[r2SCAN+rVV10] trigonal tin disulfide in P-3m1, 1T polytype, pulled in tension in the [10-10] direction, other stresses relaxed: ΔV/V_0 at 1% tensile strain = 0.5 %, ΔV/V_0 at 2.5% tensile strain = 1.1 %, ΔV/V_0 at 5% tensile strain = 2.0 %, ΔV/V_0 at 7.5% tensile strain = 2.9 %, ΔV/V_0 at 10% tensile strain = 3.8 %, ΔV/V_0 at 12.5% tensile strain = 4.9 %
[DFT (PBEsol)] hexagonal cobalt in P6_3/mmc, strained along the (0001) plane normal, no lateral cell relaxation (remark: past the first instability in PBEsol): ΔV/V_0 at 30% tensile strain = 30.0 %
[r2SCAN meta-GGA] Ru in Fm-3m, in compression along [111], other stresses relaxed (remark: past the first instability in r2SCAN): volumetric strain (expansion positive) under 6% compressive strain = -3.3 %, volumetric strain (expansion positive) under 8% compressive strain = -4.1 %, volumetric strain (expansion positive) under 10% compressive strain = -4.6 %, volumetric strain (expansion positive) under 12% compressive strain = -4.8 %, volumetric strain (expansion positive) under 14% compressive strain = -4.2 %, volumetric strain (expansion positive) under 15% compressive strain = -3.6 %
[r2SCAN meta-GGA] NbN in Fm-3m, in compression along [100], other stresses relaxed (remark: in r2SCAN the structure is unstable, or nearly so, even before it's strained): volumetric strain (expansion positive) under 27% compressive strain = 9.1 %, volumetric strain (expansion positive) under 28% compressive strain = 10.4 %
[r2SCAN meta-GGA] orthorhombic Cu3Sn in Pmmn, D0ₐ-type (b < c < a), shear on the (010) plane in the [001] direction, all other stresses relaxed to zero: change in volume when sheared to 13.1% strain = 0.5 %, change in volume when sheared to 14% strain = 0.5 %
[r2SCAN meta-GGA] cubic gallium antimonide in F-43m, biaxial tension, ε_xx = ε_yy, σ_zz = 0, z ⊥ (100): dilatation (V − V_0)/V_0 at ε_biaxial = 0.8% = 0.9 %, dilatation (V − V_0)/V_0 at ε_biaxial = 2% = 2.3 %, dilatation (V − V_0)/V_0 at ε_biaxial = 4% = 4.4 %, dilatation (V − V_0)/V_0 at ε_biaxial = 6% = 6.4 %, dilatation (V − V_0)/V_0 at ε_biaxial = 8% = 8.2 %, dilatation (V − V_0)/V_0 at ε_biaxial = 10% = 9.6 %
[r2SCAN meta-GGA] monoclinic Cu6Sn5 in C2/c, η′-phase structure, axes b < c < a, β = 98°, in shear on (110) along [1-10], other stresses relaxed: change in volume when sheared to 19.2% strain = 2.5 %, change in volume when sheared to 21% strain = 2.9 %
[r2SCAN meta-GGA] hexagonal vanadium aluminum carbide in P6_3/mmc, MAX phase, [-12-10] shear in the (10-10) plane with the other five stress components relaxed: change in volume when sheared to 21% strain = 1.1 %, change in volume when sheared to 24.5% strain = 1.1 %, change in volume when sheared to 26.2% strain = 1.0 %, change in volume when sheared to 28% strain = 0.9 %
[r2SCAN meta-GGA] tetragonal niobium trialuminide in I4/mmm, TiAl3-type (D022) structure, pulled in tension along [001] under a constant hydrostatic pressure of 4 GPa, other stresses allowed to relax, with stress and strain zeroed at the pressurized state: ΔV/V_0 at 1% tensile strain = 0.7 %, ΔV/V_0 at 2.5% tensile strain = 1.8 %, ΔV/V_0 at 5% tensile strain = 3.7 %, ΔV/V_0 at 7.5% tensile strain = 5.7 %, ΔV/V_0 at 10% tensile strain = 7.8 %, ΔV/V_0 at 12.5% tensile strain = 9.9 %
[r2SCAN meta-GGA] Si3N4 in P31c, α-Si3N4-type structure, in shear on (0001) along [-12-10], other stresses relaxed (remark: the indices depend on the axes' setting, which may be turned 180° about c from the usual one): change in volume when sheared to 1.4% strain = 0.0 %, change in volume when sheared to 3.5% strain = 0.0 %, change in volume when sheared to 7% strain = -0.1 %, change in volume when sheared to 10.5% strain = -0.3 %, change in volume when sheared to 14% strain = -0.5 %, change in volume when sheared to 17.5% strain = -0.9 %
[r2SCAN meta-GGA] ZrSi2 in Cmcm, C49 structure, axes c < a < b, in tension along [100], other stresses relaxed (remark: past the first instability in r2SCAN): ΔV/V_0 at 10% tensile strain = 4.8 %, ΔV/V_0 at 12.5% tensile strain = 5.9 %, ΔV/V_0 at 15% tensile strain = 7.0 %, ΔV/V_0 at 17.5% tensile strain = 7.9 %, ΔV/V_0 at 20% tensile strain = 8.7 %, ΔV/V_0 at 22.5% tensile strain = 9.3 %
[r2SCAN meta-GGA] cubic palladium in Fm-3m, sheared along [-1-12] on (111), cell otherwise free to relax (remark: a lower, probably false magnetic state was set aside; past the first instability in r2SCAN): change in volume when sheared to 10.5% strain = 0.4 %, change in volume when sheared to 14% strain = 0.8 %, change in volume when sheared to 17.5% strain = 1.3 %, change in volume when sheared to 21% strain = 1.9 %, change in volume when sheared to 21.9% strain = 2.1 %, change in volume when sheared to 22.8% strain = 2.2 %
[r2SCAN meta-GGA] cubic cobalt aluminide in Pm-3m, relaxed [111] tensile loading at a fixed hydrostatic pressure of 8 GPa, with the pressurized crystal as the stress and strain reference (remark: run without spin, though a magnetic state lies lower at the highest stress): ΔV/V_0 at 1% tensile strain = 0.6 %, ΔV/V_0 at 2.5% tensile strain = 1.5 %, ΔV/V_0 at 5% tensile strain = 3.1 %, ΔV/V_0 at 7.5% tensile strain = 4.5 %, ΔV/V_0 at 10% tensile strain = 5.9 %, ΔV/V_0 at 12.5% tensile strain = 7.3 %
[r2SCAN meta-GGA] cubic zirconium nitride in Fm-3m, [221] tensile deformation with full transverse and shear relaxation: ΔV/V_0 at 1% tensile strain = 0.4 %, ΔV/V_0 at 2.5% tensile strain = 1.1 %, ΔV/V_0 at 5% tensile strain = 2.3 %, ΔV/V_0 at 7.5% tensile strain = 3.5 %, ΔV/V_0 at 10% tensile strain = 4.8 %, ΔV/V_0 at 12.5% tensile strain = 6.2 %
[r2SCAN meta-GGA] hexagonal palladium silicide in P-62m, Fe2P-type crystal, [0001] shear loading on (01-10), cell otherwise free to relax: change in volume when sheared to 1.4% strain = 0.0 %, change in volume when sheared to 3.5% strain = 0.1 %, change in volume when sheared to 7% strain = 0.4 %
[r2SCAN meta-GGA] cubic lithium fluoride in Fm-3m, sheared along [11-2] on (111), cell otherwise free to relax (remark: past the first instability in r2SCAN): change in volume when sheared to 21% strain = 5.1 %, change in volume when sheared to 24.5% strain = 7.0 %, change in volume when sheared to 28% strain = 9.1 %, change in volume when sheared to 31.5% strain = 11.3 %, change in volume when sheared to 35% strain = 13.7 %, change in volume when sheared to 38.5% strain = 16.2 %